First-principles data

Compound  Case  Functional  Density of states within about 0.2 eV of the Fermi level [states/eV per atom]
Ga2VZr6  (10-10)-oriented slab, about 13 Å thick (on the ordered crystal's own axes)  HISS  0.736